| crystal | symmetry | system | theory | remark | substitutional energy [eV] |
|---|---|---|---|---|---|
| Rh3CuGa4 | C2/m | Mn(Rh) (12-fold site), 1-in-12 replacement | r2SCAN | - | 0.99 |
| YSI | - | Cl substituting for S in a sheet, 1 in 12 | r2SCAN | - | 1.08 |
| Si6C5Ge | C222 | B(C) (site 3 of 3), 1-in-20 replacement | r2SCAN | - | 0.85 |
| Cu2ZnO4 | R3m | Au(Zn) (6-fold site), 1-in-4 replacement | LDA | doubtful: it includes the strain energy of another functional's geometry | 3.77 |
| La8As4PSe3 | R-3m | Y substituting for La (next to 3 As and 3 Se), 1 in 16 | AM05 | doubtful: it includes the strain energy of another functional's geometry | 0.16 |
| Y2CoS2Te2O14 | P-1 | La(Y), 1-in-4 replacement | r2SCAN | - | 0.12 |
| TiMo2Al | F-43m | Ni(Al), 1-in-16 replacement | PBEsol | doubtful | -0.24 |
| TiAlN | I-4m2 | Cr substituting for Ti, 1 in 10 | r2SCAN | - | 1.04 |